{"compound": "gaseous Zr(iPr)Cl3", "system": "name: trichloro(isopropyl)zirconium", "method": "ωB97X-D3(BJ)", "distance from the zirconium centre to a ligand carbon atom [Å]": 2.162, "distance from the zirconium centre to a ligand chlorine atom [Å]": 2.333, "C–Zr–Cl interatomic angle [deg]": 105, "narrowest Cl–Zr–Cl angle [deg]": 113, "max. bond angle Cl-Zr-Cl [deg]": 114}
{"compound": "gaseous ZrMe(OMe)⁺", "system": "doublet, cation of: methoxo(methyl)zirconium", "method": "ωB97X-D3(BJ)", "distance from the zirconium centre to a ligand carbon atom [Å]": 2.149, "distance between Zr and O [Å]": 1.827, "C–Zr–O interatomic angle [deg]": 103}